DFT results

trigonal IrPdPbO₆ (space group #163) / r2SCAN shifted to the HSE06 gap / RI at 589 nm (polarization ⊥ c): 3.36 / real part of the refractive index for E ∥ c at 589 nm: 1.52